Simulation summary

BN [F-43m], S on N's site next to interstitial H, charge +1, spin 1/2, about Cs symmetry, nucleus: B with 3 N at 1.52 to 1.54 Å and 1 S at 1.78 Å, 2.57 Å from the atom with the most spin by HSE (remark: this charge is never the stable one) → ¹¹B nuclear quadrupole coupling eQV_zz/h 0.95 MHz, η_EFG 0.31, Voronoi spin population of the atom 0.031 electrons, s contribution to the site's PAW-sphere spin magnetisation 0.004 electrons, l = 1 component of the spin population in the atom's PAW sphere 0.010 electrons
non-crystalline In–Ga–Zn oxide with [In]:[Ga]:[Zn] = 3:1:1, In atom (bonded to 6 O; 3.05 Å from the defect) at an O vacancy holding one H (charge -1; as H on metal; the missing O was bonded to 3 In and 1 Ga; nearest metals Ga at 1.6 Å, In at 1.8 Å, In at 2.3 Å, In at 2.7 Å and In at 3.4 Å) by r²SCAN (remark: such values missed their lab check, which had only other elements; a learned potential made the glass; metals trap two of the electrons, and in HSE06 such forms are almost never as stable as charge +1) → ¹¹⁵In quadrupole coupling C_Q (eQV_zz/h) -345 MHz, quadrupolar asymmetry 0.18
a 2-atom Re cluster on bare wurtzite ZnO(10-10), lowest form found, unreacted with the surface by rev-vdW-DF2 (remark: the same calculation in r2SCAN+rVV10 missed its lab check; rests on an intact structure that is metastable against reacting with the surface; a cluster reacted with the surface in this method) → binding energy per atom relative to isolated adatoms (positive = bound) 2.28 eV, binding energy of one atom to the rest of the adsorbed cluster, relative to an isolated adatom (positive if bound) 4.55 eV, energy per atom relative to the bulk metal 3.92 eV, binding energy per atom relative to free atoms (positive = bound) 4.16 eV
amorphous In-Zn oxide (In:Zn = 1:2), O atom (bonded to 2 In and 2 Zn; to 2 In and 1 Zn without the defect; 3.90 Å from the defect) at an O vacancy holding two H (charge 0; as two H on metals; the missing O was bonded to 2 In and 1 Zn; nearest metals Zn at 1.8 Å, In at 1.9 Å, In at 2.4 Å, In at 3.1 Å and Zn at 3.6 Å) by r²SCAN (remark: not checked against measurements; a learned potential made the glass; with the core hole its sign may differ) → O 1s BE shift (initial state only) vs. mean O BE of the defect-free film -0.20 eV, initial-state O 1s core-level shift (CLS) from the same atom's binding energy in the pristine structure 0.28 eV
C-type Y2O3, Sc dopant on an Y site (Sc_Y), on Y bonded to 6 O at 2.28 Å on average, magnetization 0 μB per cell at charge 0 and 1 μB per cell at charge -1 by HISS → offset ΔQ of the potential energy curve minima for charge states 0 and -1 2.83 amu^½ Å, maximum atomic displacement between charge states 0 and -1 0.14 Å
monoclinic (P21/c) ZrO2 with Mg on 6.25% of the cation sites and Mo on 6.25% of the cation sites, stress-free, one quasi-random Zr28Mg2Mo2O64 cell by HSE06 on r²SCAN+rVV10 geometries (remark: not checked against measurements) → highest occupied energy level vs. that of the polar Pca2_1 polymorph, aligned on the anions -0.01 eV, CBM relative to the polar Pca21 phase's CBM, anion-aligned -0.10 eV
reaction Rh(MeCp)(chd)* → Rh(chd)* + (MeCp)* on Rh(111) precovered with 5.7 NH per nm², 1.57 nm² cell, chd: 1,3-cyclohexadiene by rev-vdW-DF2 (remark: the barrier may be far too high, as the path may not begin at the reactant's lowest pose; DFT didn't follow the whole path) → Rh-C bond length in the transition state (breaking bond) 2.95 Å, magnitude of the imaginary frequency at the transition state in the rigid-slab approximation 56 cm^-1, net charge on the adsorbate at the saddle point (Bader partitioning) 0.06 e, zero-point vibrational energy correction to the forward reaction barrier -0.03 eV
C [Fd-3m], V_C at the 90° perfect (Lomer) dislocation, Burgers vector 1/2⟨110⟩, line along ⟨110⟩, glide plane (001), core structure: 5/7 ring, one defect per 10.1 Å of line by HSE06 on r²SCAN geometries (remark: the same calculation in r2SCAN missed its lab check in Si; the crystal between the cell's cores is strongly sheared) → defect–dislocation interaction energy at defect charge q = -1, with attraction counted as positive 2.48 eV, defect–dislocation interaction energy at defect charge q = +1, with attraction counted as positive 2.23 eV, defect–dislocation interaction energy at defect charge q = 0, with attraction counted as positive 2.48 eV, defect–dislocation interaction energy at defect charge q = -2, with attraction counted as positive 3.65 eV
Ge-I, F–Ga complex (F_i–Ga_Ge), at the measured lattice, charge 0, C1 but nearly Cs symmetry, local vibrational mode: the 2nd highest of 2 by GGA-PBEsol → harmonic wavenumber for a supercell of 64 lattice sites with single-k-point sampling 303 cm^-1
Ti [P6_3/mmc], free-standing (10-11) slab, 2.9 nm thick,, 26 atomic planes, top and bottom Ti-terminated and truncated 0.37 Å above the next plane, [1-210] transport at 300 K by RPBE on rescaled r²SCAN geometries (remark: not checked against measurements; functionals differ widely on its moments) → ballistic-limit G/W (chemical potential shift Δμ = -0.2 eV) 20.1 G₀/nm, ballistic-limit G/W (chemical potential shift Δμ = -0.1 eV) 21.2 G₀/nm, ballistic-limit G/W (chemical potential shift Δμ = +0.1 eV) 23.4 G₀/nm, ballistic-limit G/W (chemical potential shift Δμ = +0.2 eV) 27.5 G₀/nm
Br in place of one Si atom 0.5 Å below the Si/Ti-terminated C54-TiSi2(131) surface, axes a < b < c, Br relaxes off the site by r²SCAN+rVV10 on rescaled rev-vdW-DF2 geometries (remark: the same calculation in rev-vdW-DF2 missed its lab check on pure metals; metastable, as the impurity lies lower away from the site) → Br_Si defect formation energy with chemical potentials fixed by gas-phase HBr minus ½ H2 for Br and the elemental solid for Si -0.01 eV, segregation energy relative to the equivalent site 4.6 Å below the surface (negative if this site is favored) -1.89 eV
theta-Al2O3, H–vacancy complex (H_i–Vac_Al), charge -1, spin 1/2, on the Al site with 4 O at a mean 1.77 Å, about Cs symmetry, nucleus: Al with 4 O at 1.75 to 1.80 Å, 3.13 Å from the atom with the most spin, mean of 2 alike by r²SCAN on HSE06 geometries (remark: the isotropic part lacks core polarization) → isotropic hyperfine parameter a for ²⁷Al -1.16 MHz, axial part b of the aluminum-27 hyperfine interaction (A∥ = A_iso + 2b) 0.56 MHz
Ru(dmbd)(CO)3 adsorbed on Ru(10-15) precovered with 1.2 dmbd per nm², 1.69 nm² cell, dmbd: 2,3-dimethylbutadiene by r²SCAN+rVV10//rev-vdW-DF2 (remark: the same calculation in rev-vdW-DF2 missed its lab check on clean surfaces; an adsorbed state may be short-lived) → adsorption energy, with more negative values meaning stronger binding -4.76 eV
quartz-type GeO2, Mg dopant on a Ge site (Mg_Ge), N↑ − N↓ equivalent to 0 μB at q = 0 and 1 μB at q = -1, higher-lying local minimum at q = 0 by r²SCAN (remark: it has rearranged away from the named sites; a lower electronic state was found; one vibration describes it poorly; such values missed their lab check) → HR factor, q = 0, starting at the q = -1 geometry 19, energy of the effective phonon mode at charge 0, 1D configuration coordinate for the 0/-1 transition 38 meV, energy of the effective phonon mode at charge -1, 1D configuration coordinate for the 0/-1 transition 19 meV
bulk Ge (Fd-3m) containing Ti_Ge defects at a site fraction of 1.56% (6.8×10²⁰ cm⁻³), periodically doped with neutral impurities, r2SCAN cell parameters from before doping, excluding SOC, CB edge read at the L point by LAK on r²SCAN geometries (remark: not checked against measurements) → centre of the Ti d level in the conduction band measured from the top of the valence band 1.12 eV, Ti d-band minimum in the conduction band (relative to EV) 0.77 eV, highest energy of the Ti d manifold in the CB relative to the VB edge 2.19 eV, occupancy of the Ti d level in the conduction band 0.0 %, degree of localisation on Ti of the Ti d level in the conduction band 61 %
gas-phase dissociation S(OtBu)2⁻ → S(OtBu) + OtBu⁻ by ωB97M-V//ωB97X-D3(BJ) (remark: not checked against measurements) → energy change on dissociation at 0 K 1.02 eV